- rock-salt CdS: r2SCAN calculated energy band gap 0.75 eV; vs observed: CdS (greenockite, P63mc): band gap = 2.4 eV
- Li29MgZnO(CN2)15(NH2) (Cm, monoclinic): HSE06 calculated energy band gap 4.92 eV
- indium nitride InN (P63mc, hexagonal): r2SCAN calculated energy band gap 0.00 eV; vs observed: InN (phase not stated): band gap = 0.7 eV (298 K, low doping, approximate)
- cesium thallium bismuth telluride Cs2TlBiTe3 (P213, cubic): r2SCAN+rVV10 calculated energy band gap 1.41 eV
- V2SiO4 (Fd-3m, cubic): HSE06 calculated energy band gap 3.08 eV
- NaLi2Sb (Fm-3m): r2SCAN calculated energy band gap 1.19 eV
- InTh3Te2 (Cmcm): r2SCAN+rVV10 calculated energy band gap 0.00 eV
- Y2Te2S (R-3m, rhombohedral): HSE06 calculated energy band gap 0.87 eV